{"compound": "Hf", "space_group": "P63/mmc", "system": "Al migration by the vacancy mechanism, on Hf's site, paired with a vacancy of Hf", "method": "PBEsol on r2SCAN geometries", "remark": "the same calculation in r2SCAN missed its lab check on differences between solutes", "diffusion activation energy at the equilibrium vacancy concentration [eV]": 3.39, "extrinsic diffusion activation energy (fixed vacancy concentration) [eV]": 1.04}